First-principles data

| Formula | Symmetry | Case | Theory | Remark | Result |
|---|---|---|---|---|---|
| CdZn3S2Se2 | #156 | - | vdW-DF2 | - | volume per atom 24.7 Å³ per atom |
| MnPtCo6 | P4/mmm | - | PET-OMat-S (machine-learned potential) | not the ground state | volume per atom 11.8 Å³ per atom |
| Mg2CdZn3O6 | #8 | [001] axis strained uniaxially by -2.25% | DFT-r2SCAN | - | lowest Γ-point phonon frequency excluding acoustic modes (imaginary reported as negative) 62.57 1/cm; mean electronic dielectric constant ε_∞ 3.876; isotropically averaged refractive index n(λ → ∞) 1.969 |
| CsCl-type nickel monoaluminide | - | [111] axis strained uniaxially by +1% | DFT-PBE | - | N(E) within ~0.2 eV of E_F 0.426 states/eV per atom; ⟨v_F⟩ 7.242 10⁵ m/s; energy difference ΔE with respect to the unstrained lattice 0.999 meV per atom; uniaxial stress (tension positive) 2.730 GPa |